r²SCAN predicts that a (1 0 0) slab of Ti₂ZrHfAs₂ [I4mm] (5.6 Å thick) has an electron work function of 3.77 eV. GGA-PBEsol gives a (11-20) slab of Ni₂CoMo₂Si₄ [P-3m1] (3.8 Å thick) an electron work function of 4.70 eV. HSE gives the (100) surface of Pd4Sn [Fdd2] (4.8 Å film) (remark: doubtful: the cells may differ in a second way, such as a distortion that only some of them made, so their differences needn't come from the stated change) an electron work function of 5.06 eV. MGGAC predicts that a (1 0 1) slab of GaZn₄Pt₅ [P4/mmm] (8.4 Å thick) (remark: doubtful: the cells may differ in a second way, such as a distortion that only some of them made, so their differences needn't come from the stated change) has an electron work function of 4.88 eV. HSE gives a (1 0 0) slab of PdBaP [I4₁md] (4.4 Å thick) an electron work function of 1.97 eV. GGA-PBEsol gives a (10-10) slab of Au₃Pd [P6₃/mmc] (9.8 Å thick) an electron work function of 5.37 eV. r²SCAN gives the (100) surface of Ca2MgPt2 [Immm] (6.4 Å film) an electron work function of 3.52 eV. HSE predicts that a (0001) slab of In₃Mg₄ [P6₃/m] (13.2 Å thick) has an electron work function of 3.69 eV. BLYP+SOC predicts that a (10-10) slab of SnPtU [P-62m] (12.6 Å thick) has an electron work function of 3.11 eV. GGA-PBEsol predicts that a (0 1 0) slab of Sn₆Mg₅Ca [C2/m] (21.5 Å thick) has an electron work function of 3.84 eV. GGA-PBEsol predicts that the (311) surface of AuIn2 [Fm-3m] (9.9 Å film) has an electron work function of 4.34 eV. LDA gives a (10-10) slab of AlAg₅ (thickness ≈ 9 Å, indexed as {11-20} in the underlying hexagonal cell, Au substituted for the outermost Ag) an electron work function of 5.24 eV. r²SCAN predicts that a (1 0 0) slab of InAg₂Au [I-4m2] (8.3 Å thick) (remark: doubtful) has an electron work function of 4.27 eV. HSE gives the (111) surface of Pt3In8Ga [Pm-3m] (7.4 Å film) an electron work function of 4.14 eV. r²SCAN gives a (1 1 0) slab of Sc₂SiSe [Cmcm] (7.6 Å thick) an electron work function of 2.68 eV. r²SCAN predicts that the (001) surface of Ti2NbCN2 [I4/mmm] (12.8 Å film) has an electron work function of 2.99 eV. HSE predicts that a (0001) slab of Zn₂PdMg₄ [R-3m] (21.6 Å thick) has an electron work function of 3.35 eV. r²SCAN predicts that a (1 1 0) slab of Ag₂Y₃La [P4/mmm] (10.1 Å thick) has an electron work function of 3.12 eV. LDA predicts that a (10-10) film of WRu5 (about 8 Å thick ({11-20} on the underlying hexagonal axes), with Co for the outermost Ru) has an electron work function of 4.69 eV. r2SCAN+SOC predicts that a (1 1 0) slab of Ru₄WV₅ [P4/mmm] (8.5 Å thick) has an electron work function of 4.77 eV. vdW-DF3-opt2 gives a (10-10) slab of Ru₃Nb₂Ti [P-3m1] (15.2 Å thick) (remark: doubtful: the cells may differ in a second way, such as a distortion that only some of them made, so their differences needn't come from the stated change) an electron work function of 4.12 eV. Experimentally, Fe (bcc, Im-3m) has a work function of 4.68 eV (single crystal, (001) face). HSE predicts that a (0 0 1) slab of A15 iron [Pm-3n] (9.4 Å thick) has an electron work function of 3.64 eV. GGA-PBEsol gives the (110) surface of MgAgSn [I4/mmm] (4.5 Å film) an electron work function of 4.06 eV. GGA-PBEsol predicts that a (0 1 0) slab of AlPd₂Sr [Pmmn] (13.8 Å thick) has an electron work function of 3.72 eV.